DFT results

Task: estimate the SevenNet-l3i5 (machine-learned potential) result for alpha-AgGaO2 (R-3m, No. 166).
Answer: elastic tensor component C44 15.86 GPa and VRH Poisson's ratio 0.356